Crystal & Space group & System & Functional & Remark & Result \\
\hline
S at a Co site of the [001] Σ5 (310) symmetric tilt grain boundary in C1 (CaF2-type) CoSi$_{2}$ & - & one solute atom per 0.89 nm² & DFT-r2SCAN & not checked against measurements; a lower, rearranged form isn't counted & energy of the solute at its most stable segregation site minus that on a substitutional site in bulk CoSi$_{2}$ -0.48 eV \\
monoclinic zirconium(IV) oxide & P2$_{1}$/c, #14 & As replacing O (As$_\text{O}$), charge 0, spin 1/2, on the O site with 3 Zr at a mean 2.09 Å, about C1 symmetry, nucleus: Zr with 6 O at 2.03 to 2.27 Å and 1 As at 2.83 Å, 2.83 Å from the atom with the most spin & DD-PBE0 on HSE06 geometries & this charge is never the stable one; the isotropic part is numerically unsure by about 3 MHz; the isotropic part lacks core polarization & ⁹¹Zr Fermi contact term A$_{iso}$ -14.9 MHz \\
CuInP$_{2}$S$_{6}$-type monolayer CuInP$_{2}$S$_{6}$ & - & at +2% biaxial strain, uniform polarization reversal at fixed lattice & DFT-r2SCAN & not checked against measurements & switching barrier 310.70 meV per 10-atom cell \\
gas-phase dissociative electron attachment e⁻ + BCl(OMe) → BCl + OCH3⁻ & - & - & CCSD(T)//ωB97X-D3(BJ) & not checked against measurements & thermochemical threshold at 0 K 2.48 eV \\
Cp adsorbed on Ni/Si-terminated NiSi(111) & - & - & rev-vdW-DF2 & this method missed its lab check & E$_{form}$ using CH$_{4}$ gas and H$_{2}$ gas as references 4.28 eV \\
the gas-phase reaction InH2(iPr) → InH + C3H8 & - & - & CCSD(T)//ωB97M-V & not checked against measurements; a structure keeps a stray imaginary mode; a lower saddle may have been missed & ΔH‡ (298 K), one step 212.3 kJ/mol \\
the reaction NbBr4* → NbBr3* + Br* on Si-terminated NbSi2(10-12) & - & - & r²SCAN+rVV10//rev-vdW-DF2 & the same calculation in rev-vdW-DF2 missed its lab check & activation barrier relative to the adsorbed reactant 0.11 eV \\
amorphous In-Ga-Zn oxide (In:Ga:Zn = 2:1:2) & - & O vacancy holding one H (charge 0; as H on metal; the missing O was bonded to 2 In and 1 Zn; nearest metals Zn at 1.8 Å, In at 2.1 Å, In at 2.4 Å, Zn at 2.9 Å and Ga at 3.6 Å) & HSE06 on r²SCAN geometries & not checked against measurements; a learned potential made the glass; this form is never the stable one in HSE06 & overall ESR hyperfine broadening from In, Ga and H nuclei (standard deviation σ) 329.9 mT; rms EPR linewidth ΔB$_{rms}$ (whole pattern, In, Ga and H hyperfine structure, top-contributing nucleus left out) 6.3 mT; effective fraction of the ~160-atom cell over which the spin is delocalised (participation ratio) 0.036 \\
the first transition state in the aqueous cleavage of the Si-N bond of Si(NH2)3-N(CH3)SiH3 (a cluster model of SiCN) by HF2⁻ & - & 3 further explicit waters, etchant at 1 mol/L, associative path; at this point: Si-F forms & ωB97M-V/SMD//B3LYP-D4 & - & Wiberg bond index (WBI) for the Si-N bond to the departing group 0.73; charge of the central Si in Knizia's intrinsic atomic orbital scheme 1.73 e; net atomic charge of the leaving N from IAO population analysis -1.02 e; bond order (Wiberg) of the nascent Si–F bond 0.17 \\
wurtzite GaN with Y on 8.33% of the cation sites & - & stress-free, one quasi-random Ga44Y4N48 cell & DFT (LDA) & not checked against measurements & thickness-extensional coupling factor squared, k_t² 3.8 % \\
the gas-phase dissociative ionization e⁻ + SeMeCl → SeCl + CH3⁺ + 2 e⁻ & - & - & B2GP-PLYP-D3(BJ)//ωB97X-D3(BJ) & not checked against measurements & thermochemical threshold at 0 K 12.31 eV \\
amorphous GaZnO_x (Ga/Zn = 5/1) & - & Ga atom (with a share of the trapped electrons; neighbours O at 1.90, 1.92 and 1.99 Å; nearest metal Ga at 2.48 Å; 3.2 Å from the defect) at interstitial H (charge -1; as a hydroxyl; nearest metals Ga at 2.6 Å, Zn at 2.7 Å, Ga at 3.1 Å, Ga at 3.2 Å and Ga at 3.3 Å) & DFT-r2SCAN & not checked against measurements; a learned potential made the glass; metals trap two of the electrons, and in HSE06 such forms are almost never as stable as charge +1; includes a lasting rearrangement of the glass; without the cell's charged background, about 0.2 eV higher per unit of positive charge; with the core hole its sign may differ & initial-state chemical shift of the Ga 1s binding energy from its mean in the defect-free film 0.12 eV; Ga 1s BE shift (initial state only, same atom, defective minus pristine) 0.55 eV \\
amorphous InGaZnO$_{4}$ quenched at 3 K/ps & - & O atom (bonded to 1 In, 1 Ga and 1 Zn; 3.62 Å from the defect) at interstitial H (charge +1; as a hydroxyl; nearest metals Zn at 2.4 Å, Zn at 2.5 Å, In at 2.6 Å, Ga at 2.9 Å and In at 3.0 Å) & LAK on r²SCAN geometries & such values missed their lab check; a learned potential made the glass; includes a lasting rearrangement of the glass & ¹⁷O quadrupolar coupling constant C_Q 3.20 MHz \\
low quartz (silicon(IV) oxide) & - & Mg–H defect pair (Mg$_\text{Si}$–H$_\text{i}$), charge -1, C1 symmetry, local vibrational mode: the 3rd highest of 3, mostly of atoms other than the defect's H, in a phonon gap & PBEsol at r²SCAN's lattice & its lab check passed, but had no case like this & harmonic wavenumber for a supercell of 72 lattice sites with single-k-point sampling 914 cm^-1 \\
gas-phase abstraction reaction of H atoms with ReCl$_{5}$ to give ReCl$_{4}$ and HCl & - & - & ωB97X-D3(BJ) & - & activation entropy at 298 K and 1 bar (from separated reactants, quartet path) -76.3 J/(mol K); zero-point contribution to the activation enthalpy (from separated reactants, quartet path) 2.0 kJ/mol \\
the reaction Ir(MeCp)(chd)* → Ir(cyclo[CH2CHCHCHCHCH])(MeCp)* + H* on Ir(111) precovered with 5.0 O per nm² & - & 1.61 nm² cell, chd: 1,3-cyclohexadiene & harmonic transition-state theory on RPBE//rev-vdW-DF2 & any barrier to entering the layer is left out; may be too fast, as any rise to the separated fragments isn't counted & log10(reaction probability per collision from the gas) at 300 °C, site blocking by the layer ignored -8.2 \\
amorphous indium gallium zinc oxide with an atomic ratio of In:Ga:Zn = 2:2:1 & - & O atom (bonded to 2 Ga; to 1 In and 2 Ga without the defect; 3.38 Å from the defect) at interstitial H (charge -1; as a hydroxyl; nearest metals In at 2.6 Å, In at 2.8 Å, In at 2.9 Å, Ga at 3.0 Å and In at 3.1 Å) & LAK on r²SCAN geometries & such values missed their lab check; a learned potential made the glass; the structure isn't a minimum in HSE06; metals trap two of the electrons, and in HSE06 such forms are almost never as stable as charge +1; includes a lasting rearrangement of the glass & ¹⁷O quadrupolar coupling constant C_Q -4.07 MHz \\
HfO$_{2}$ (amorphous, 6.7 surface OH per nm²) & - & N atom (bonded to 2 C, and to Hf of the surface) of intact adsorbed imidazole, coverage 0.84 per nm² & HSE06 ΔSCF on r²SCAN+rVV10 geometries & not checked against measurements; one small patch, and a learned potential made the glass & core-level N 1s binding-energy shift (relative to N bonded to 2 C in gaseous imidazole) -0.29 eV \\
the reaction SiHCl2* → SiHCl* + Cl* on W(110) & - & - & RPBE//rev-vdW-DF2 & not checked against measurements & ΔE$_{rxn}$ (species adsorbed separately) -0.93 eV \\
model 2 of an O vacancy with added 2 H near the a-SiO$_{2}$/a-InGaZnO$_{4}$ interface & - & 3.2 Å into the amorphous InGaZnO4 from interface 1 & DFT-HSE06 & one site in one model; a nearby site is lower; a lower state of another sort isn't counted; a lower structure may be missing; the passivant doesn't stay bonded at the defect; the defect moves or rebonds away from this site; an unsure charge correction; its depth differs with its charge; not checked against measurements & interstitial-H binding energy (positive if bound) relative to 2 separate H_i 5.0 Å into amorphous InGaZnO$_{4}$, Fermi energy at the a-InGaZnO$_{4}$ VBM 1.29 eV \\
gas-phase EI fragmentation HfOCl + e⁻ → [HfCl]⁺ + O + 2e⁻ & - & - & CCSD(T)//ωB97X-D3(BJ) & not checked against measurements & thermochemical threshold at 0 K 14.52 eV \\
NH$_{2}$/NH-terminated amorphous Si$_{3}$N$_{4}$ (4.3 NH$_{2}$/nm², 4.3 NH/nm²) & - & aniline adsorbed, 1.16 nm² cell & transition-state theory on optB88-vdW//r²SCAN+rVV10 & not checked against measurements; one patch of a glass that a learned potential made; the reference surface relaxed to a lower form; the slab has a lower form & activation energy for molecular desorption from the Arrhenius equation at 250 °C 0.87 eV; log10 of the first-order rate constant for molecular desorption in s⁻¹ at 150 °C 6.8; log10 of the first-order rate constant for molecular desorption in s⁻¹ at 250 °C 8.8; log10 of the first-order rate constant for molecular desorption in s⁻¹ at 350 °C 10.1; log10 of the first-order rate constant for molecular desorption in s⁻¹ at 450 °C 11.1 \\
missing O atom with F added, near the boundary of amorphous Al$_{2}$O$_{3}$ on amorphous InGaZn$_{4}$O$_{7}$ & - & 0.2 Å into the amorphous Al2O3 from interface 1 & DFT-HSE06 & one site in one model; shallow levels aren't counted & stable charge state q for any E$_{F}$ in the a-InGaZn$_{4}$O$_{7}$ gap 1 e \\
reaction Ru(Me-amd)2(CO)2* → Ru(CH3NC(CH3)NCH2)(Me-amd)(CO)2* + H* on Ru(0001) & - & Me-amd: N,N'-dimethylacetamidinate & RPBE//rev-vdW-DF2 & this method puts whole depositions too far uphill & ΔE$_{rxn}$ (species adsorbed separately) -1.03 eV \\